Calculated properties

1. anatase-type TiO2, (100) film at +2% biaxial strain, space group Imma, the ideal anatase cell's axes, single domain at 0 K and fixed strain: LDA (remark: the same calculation in r2SCAN+rVV10 missed its lab check) out-of-plane differential permittivity averaged over fields from −1 to +1 MV/cm 44.5, P(1 MV/cm) − P(0) along the film normal 3.85 μC/cm², stored energy density at an out-of-plane field of 1 MV/cm 1.92 J/cm³
2. wurtzite GaN (P63mc), B on Ga's site next to a vacancy of Ga, charge -2, spin 1/2, about C1 symmetry, nucleus: Ga with 4 N at 1.92 to 2.00 Å, 3.26 Å from the atom with the most spin: PBEsol on HSE06 geometries (remark: the isotropic part lacks core polarization) gallium-69 contact hyperfine constant -4.98 MHz, dipolar hyperfine coupling T(⁶⁹Ga) (A∥ = A_iso + 2T) 0.49 MHz